Computed values

formula	symmetry	system	method	remark	result
V_O + N near the interface of a-Al₂O₃ on bixbyite In₂O₃(001)	-	4.7 Å into the bixbyite In2O3 from interface 1	hybrid DFT (HSE06)	one site in one model; not checked against measurements	passivation reaction energy (negative if exothermic) exchanging atoms with N2 molecules (Fermi level at mid-gap of bixbyite In2O3) 3.13 eV; passivation reaction energy (negative if exothermic) from NH3, releasing 3/2 H2 (Fermi level at mid-gap of bixbyite In2O3) 4.25 eV
oxidative attack by aqueous H₂O₂ on the Ge–H bond of the Ge model cluster Ge(GeH₃)(OH)₂-H	-	3 further explicit waters, etchant at 1 mol/L, one-step oxidation	ωB97M-V/SMD//B3LYP-D4	this method missed its lab check; B3LYP-D4 and ωB97M-V disagree, so the saddle may be misplaced; probably too high, as this functional overestimates saddles with a long O-O bond; ωB97M-V's barriers for Ge and SiGe are far above those from measured etch rates	Gibbs energy barrier at 25 °C (largest rise from the reactants or any minimum reached first) 161.9 kJ/mol; log10 of the Eyring rate per bond in s⁻¹ (25 °C, 1 mol/L of etchant) -15.6; log10 of the second-order Eyring rate constant per bond in L mol⁻¹ s⁻¹ (25 °C, dilute limit) -15.6
Ge dangling bond back-bonded to two Ge and one O near the Al₂O₃/Ge(001) interface	-	0.3 Å into the Ge from interface 2, the lower (001) face of Ge against Al2O3, total charge +1, reaction: Ge-H + H on an anion → bare Ge + H2	HISS + transition-state theory with a kT/h prefactor	one path at one site in one model; not checked against measurements	log10 of the zero-point-corrected forward rate per second (at 125 °C) -4.9; log10 of the zero-point-corrected forward rate per second (at 400 °C) 2.6
dissociation of gaseous AsBr into As and Br atoms	-	-	CCSD(T)//ωB97X-D3(BJ)	not checked against measurements	bond dissociation energy at 0 K 2.45 eV
SiH₃Cl* → SiH₃* + Cl* on O-precovered, Si-terminated tetragonal MoSi₂(112) (12.1 O/nm²)	-	1.24 nm² cell	harmonic transition-state theory on rev-vdW-DF2	this method missed its lab check on clean surfaces' barriers; the layer has a lower arrangement that the search missed; the surface itself rearranges; may include a further rebuilding of the surface	log10 of the reaction probability per collision from the gas (300 °C, if the layer doesn't block it) -9.7
electron-induced heterolytic cleavage of an isolated Si₂Br₆ molecule into SiBr₃⁺ and SiBr₃⁻ ions	-	parent molecule: hexabromodisilane	r2SCAN-D4//ωB97X-D3(BJ)	not checked against measurements	thermochemical threshold energy at 0 K 7.64 eV
adsorbate-free Si(001)-(2×1) with one Ga atom immediately below the reaction site	-	reaction Si2H6(g) → Si2H5* + H* (dissociative adsorption) at the two atoms of one dimer (bare Si and bare Si), 2.36 nm² cell	RPBE//r2SCAN+rVV10	not checked against measurements	adsorption energy before reaction (negative if bound) 0.13 eV; reaction energy (from the separated reactants to the product) -1.56 eV
amorphous In-Ga oxide (In:Ga = 1:2)	-	Ga atom (neighbours O at 1.89, 1.91 and 2.02 Å; H at 1.79 Å; nearest metal In at 2.79 Å; 1.54 Å from the defect) at an O vacancy holding one H (charge -1; as H on metal; the missing O was bonded to 2 In and 1 Ga; nearest metals Ga at 1.5 Å, In at 2.0 Å, In at 2.4 Å, Ga at 3.0 Å and Ga at 3.4 Å)	r2SCAN ΔSCF	not checked against measurements; a learned potential made the glass; metals trap two of the electrons, and in HSE06 such forms are almost never as stable as charge +1; without the cell's charged background, about 0.2 eV higher per unit of positive charge	core-level Ga 2p binding-energy shift (relative to its element's mean in the defect-free film) -0.46 eV
Al2Y	Fd-3m	Al vacancy	RPBE + dilute-defect thermodynamics	not checked against measurements	effective formation energy at low temperature (stoichiometric crystal) 1.59 eV
CNTi₂	I4₁/amd	Cu–vacancy pair moving on the Ti sublattice, an ordered alloy	DFT (r2SCAN)	-	Bader charge of Cu (in the lowest state) 0.68 e; magnetic moment of Cu (in the lowest state) 0.0 μB; relaxation volume (in the lowest state) -0.1 Å³; shortest Cu-C distance (in the lowest state) 1.92 Å; shortest Cu-N distance (in the lowest state) 2.01 Å
O vacancy with added H and F near the a-HfO₂/a-In₃GaZn₂O₈ interface	-	0.1 Å into the amorphous HfO2 from interface 1	HISS	one site in one model; shallow levels aren't counted	stable charge across the gap of amorphous In3GaZn2O8 2 e
gas-phase reaction Si(NMe2)3(NiPr2) → Si(NMe2)3 + NiPr2	-	-	a collision-limit estimate on ωB97M-V//PBE0-D3(BJ)	not checked against measurements	log10 of an upper bound on the high-pressure rate constant in s⁻¹ (200 °C) -22.2; log10 of an upper bound on the high-pressure rate constant in s⁻¹ (300 °C) -14.6; log10 of an upper bound on the high-pressure rate constant in s⁻¹ (400 °C) -9.2
low-density a-InGaZnO₄ model with ρ = 4.75 g·cm⁻³	-	O atom (bonded to 3 In and 1 Zn; 3.90 Å from the defect) at an O vacancy (charge +2; the missing O was bonded to 3 In; nearest metals In at 2.3 Å, In at 2.5 Å, In at 2.7 Å, Ga at 3.2 Å and Ga at 3.6 Å)	HSE06 on r2SCAN geometries	such values missed their lab check; a learned potential made the glass	quadrupole coupling C_Q of ¹⁷O 2.85 MHz
gas-phase reaction Rh(C5Me5)(cod) → Rh(cod) + C5Me5	-	cod: 1,5-cyclooctadiene	a collision-limit estimate on ωB97M-V//PBE0-D3(BJ)	not checked against measurements	log10 of an upper bound on the high-pressure rate constant in s⁻¹ (200 °C) -20.8; log10 of an upper bound on the high-pressure rate constant in s⁻¹ (300 °C) -13.4; log10 of an upper bound on the high-pressure rate constant in s⁻¹ (400 °C) -8.2
the gas-phase dissociative electron attachment e⁻ + OsOCl → OsCl⁻ + O	-	-	CCSD(T)//ωB97X-D3(BJ)	not checked against measurements; some of this molecule's thresholds have a large triples correction	thermochemical threshold energy at 0 K 4.21 eV
Si(100)-2×1 saturated with one OH and one H per dimer (OH groups aligned on one side of the row)	-	band of the umbrella of CH3 bonded to Si (3 modes per cell) at the reacting site after the step O-H* + SiMe3(NMe2) → O-SiMe3* + HNMe2, 1.2 nm² cell	r2SCAN+rVV10	the product may have lower forms	harmonic wavenumber (intensity-weighted mean) 1263 cm-1; harmonic wavenumber with D in place of H 1009 cm-1
aqueous conversion of [Fe(C2HO4)(H2O)5]²⁺ (octahedral, sextet, ligand bound by 1 carboxyl O, protonated at carboxyl O) to [Fe(C2HO4)(H2O)4]²⁺ (octahedral, sextet, ligand bound by 2 carboxyl O, protonated at carboxyl O)	-	balanced by liquid water; ligand, in any protonation state: oxalate	ωB97M-V/SMD//B3LYP-D4 with no outer waters	not checked against measurements	standard Gibbs energy change at 25 °C -6.9 kJ/mol
gas-phase dissociative electron attachment e⁻ + Mg(OH)(OiPr) → Mg(OiPr) + OH⁻	-	-	ωB97M-V//ωB97X-D3(BJ)	not checked against measurements	thermochemical threshold energy at 0 K 2.96 eV
pristine Rh(111)	-	Ti atom (bonded to 4 Cl, and to Rh of the surface) of intact adsorbed TiCl4, coverage 1.01 per nm²	r2SCAN ΔSCF on r2SCAN+rVV10 geometries	its lab check passed, but had no case like this; its calibration, in a metal, may not carry over; less sure for a transition metal in a compound	core-level Ti 2p3/2 binding energy (from the Fermi level, calibrated to one measured line) 454.91 eV
rutile GeO₂	-	V_Ge-V_O pair, charge -2, atom: O with 2 Ge at 1.74 to 1.76 Å, 2.0 Å from the defect	DFT (r2SCAN)	-	Bader charge of O (ground state) -1.26 e; change in the Bader charge of O (from the perfect crystal) 0.03 e
amorphous Al₂O₃ with 7.2×10¹⁴ OH/cm²	-	reaction MoF6 → MoF5* + F* at a full inhibitor layer of butylphosphonic acid (bound by BuPO3H2 + OH* → PC4H10O3* + H2O; 5.4 per nm²), less one molecule per cell,, 1.11 nm² cell	r2SCAN+rVV10	not checked against measurements; a higher saddle may lie on the way; an unconfirmed saddle; one patch of a glass that a learned potential made; the reference layer relaxed to a lower form; the slab has a lower form	transition-state energy (relative to the separated reactants) 0.03 eV; activation barrier (from the adsorbed state) 1.01 eV; shift of the transition-state energy by the inhibitor (inhibited less uninhibited surface, each at its best site) 1.83 eV
Ga₂O₃ in the amorphous phase	-	Ga atom (bonded to 6 O; 3.98 Å from the defect) at interstitial H (charge -1; as H on metal; nearest metals Ga at 1.6 Å, Ga at 2.8 Å, Ga at 2.9 Å, Ga at 3.0 Å and Ga at 3.2 Å)	DFT (r2SCAN)	not checked against measurements; a learned potential made the glass; usually not the lowest form at this charge; without the cell's charged background, about 0.2 eV higher per unit of positive charge; with the core hole its sign may differ	initial-state Ga 1s binding-energy shift (relative to its element's mean in the defect-free film) 0.10 eV; initial-state Ga 1s binding-energy shift (relative to the same atom without the defect) -0.21 eV
amorphous mixed oxide of indium, gallium and zinc in the atomic proportions 4:1:1	-	Ga atom (bonded to 5 O; 3.93 Å from the defect) at an O vacancy (charge +2; the missing O was bonded to 3 In and 1 Ga; nearest metals In at 2.2 Å, Ga at 2.2 Å, In at 2.4 Å, In at 2.7 Å and Zn at 3.0 Å)	HSE06 on r2SCAN geometries	such values missed their lab check; a learned potential made the glass; includes a lasting rearrangement of the glass	quadrupole coupling C_Q of ⁷¹Ga 14.2 MHz
amorphous mixed oxide of indium, gallium and zinc in the atomic proportions 1:1:4	-	O atom (bonded to 1 Ga and 3 Zn; 3.70 Å from the defect) at interstitial H (charge -1; as a hydroxyl; nearest metals Ga at 2.4 Å, Zn at 2.5 Å, Zn at 2.6 Å, Ga at 2.8 Å and Ga at 3.0 Å)	LAK on r2SCAN geometries	such values missed their lab check; a learned potential made the glass; it may ionize in a larger cell; metals trap two of the electrons, and in HSE06 such forms are almost never as stable as charge +1	quadrupole coupling C_Q of ¹⁷O -2.78 MHz
ligand-to-surface H transfer converting Ti(CH₃CH(CH₂)CH₃)(CH₃)Cl₂* to Ti(CH₃C(CH₂)CH₃)(CH₃)Cl₂* + H* on Al₃Ti(110) (Al-terminated)	-	-	RPBE//rev-vdW-DF2	this method puts whole depositions too far uphill	reaction energy (each species adsorbed separately) 0.71 eV
reaction SiCH3* → CH3* + Si* on Co/Si-terminated CoSi(100) precovered with 7.7 O per nm²	-	1.17 nm² cell	harmonic transition-state theory on optB88-vdW//rev-vdW-DF2	the same calculation in rev-vdW-DF2 missed its lab check on clean surfaces' barriers; the surface itself rearranges; the layer rearranges into a lower form than its reference; the layer has a lower arrangement that the search missed; counts from the reactant's rearranged layer	log10 of the forward rate constant in s⁻¹ (200 °C) -2.9; log10 of the forward rate constant in s⁻¹ (300 °C) -0.2; log10 of the forward rate constant in s⁻¹ (400 °C) 1.6; log10 of the backward rate constant in s⁻¹ (300 °C, per site at unit coverages) 3.2
Nb	Im3̄m	point defect In_Nb	r2SCAN + defect scattering theory	-	residual resistivity in the dilute limit 5.18 μΩ cm per at.%
AlN	-	point defect Zr_Al, net spin 0 μB at charge +1 and 1 μB at charge 0	HISS	from an extrapolated curve; such barriers missed their lab check, and real ones can be far lower	classical capture barrier from the configuration-coordinate curves (electron capture at charge +1) 0.18 eV
clean Ge(001)-(2×1) surface	-	reaction SiH3CH3(g) → SiH2CH3* + H* (dissociative adsorption) at the two atoms of one dimer (bare Ge and bare Ge), 2.56 nm² cell	RPBE//r2SCAN+rVV10	r2SCAN+rVV10 missed its lab check on barriers	activation barrier (from the adsorbed state) 0.50 eV; transition-state energy (relative to the separated reactants) 0.77 eV; reverse barrier 1.56 eV; overall barrier (largest rise from any state to a later one) 0.77 eV
surface-bound Al(CH₃) on the (101̄5) facet of ruthenium	-	1.35 nm² cell	RPBE//rev-vdW-DF2	not checked against measurements; at best metastable in rev-vdW-DF2	mean formation energy per adsorbate (7.4 per nm², against Al(s), CH4(g) and H2(g)) -0.74 eV; mean formation energy per adsorbate (10.3 per nm², against Al(s), CH4(g) and H2(g)) -0.38 eV
CH₂CHI/Cu(111)	-	-	optB88-vdW//rev-vdW-DF2	the same calculation in rev-vdW-DF2 missed its lab check	adsorption energy (negative if bound) -0.64 eV; formation energy (against CH4(g), HI(g) and H2(g)) 2.17 eV
clean Si(001)-(2×1) surface, ε_xx = ε_yy = +1.5%	-	reaction In (adatom) + Si (top layer) → In (top layer) + Si (adatom) (incorporation of an adatom), 2.44 nm² cell	r2SCAN+rVV10	includes a change in the dimers' buckling and spins	mean length of the In atom's bonds to the host (as an adatom) 2.95 Å; mean length of the In atom's bonds to the host (in the top layer) 2.58 Å